Simulation summary

compound  space group  case  theory  remark  result
the midpoint of the slip by 1/2[1-11] on (110) in a random bcc W0.25Ta0.75 alloy  -  without segregation  RPBE on r2SCAN geometries  not checked against measurements  generalized stacking fault energy 921 mJ/m²
aqueous Nb-O scission with HF as the etching species (NbO(OH)2-ONbO(OH)2 cluster for Nb2O5)  -  pathway with the entering group first bound to the metal, at 1 M etchant with 3 more explicit waters  PBE0-D3(BJ)/SMD//B3LYP-D4  this method missed its lab check; a lower path may exist; the metal has fewer neighbors than in many solids, so may react far more easily than its film; the metal may hold too few waters; ωB97M-V's barriers on metals are below measured ones; forms with a further bridge, which can be much lower, were left out  Gibbs energy barrier at 25 °C (largest rise from the reactants or any minimum reached first, even off the path) 69.1 kJ/mol; log10 of the Eyring rate per bond in s⁻¹ (25 °C, 1 mol/L of etchant) 0.7
interstitial H at the Σ3 (111)[1-10] symmetric tilt grain boundary in fluorite NiSi2  -  solute concentration at the boundary of 1 atom/0.88 nm²  RPBE  not checked against measurements  Rice-Wang change in the work of separation per solute atom (negative if embrittling) (solute at its most stable site on either fracture surface) -0.47 eV
diamond cubic silicon  Fd-3m, no. 227  N on a lattice site (N_Si), defect charge +1, carrier-phonon scattering not included  HSE06 (partly with r2SCAN force constants) + T-matrix and Boltzmann transport  the same calculation in r2SCAN missed its lab check on dopants that give free carriers  lattice thermal conductivity at 300 K (1e17 defects/cm³) 174 W/(m K); lattice thermal conductivity at 300 K (1e18 defects/cm³) 173 W/(m K); lattice thermal conductivity at 300 K (1e19 defects/cm³) 165 W/(m K); lattice thermal conductivity at 300 K (1e20 defects/cm³) 129 W/(m K); lattice thermal conductivity at 300 K (1e21 defects/cm³) 74.8 W/(m K)